First-principles data

MEAM (force field) predicts that CSi3 (space group R3m) (-2.4% (0001) biaxial strain) (remark: doubtful: it relaxed to a cell whose proportions differ from the given one's by over 8%) has a volume of 15 Å³/atom.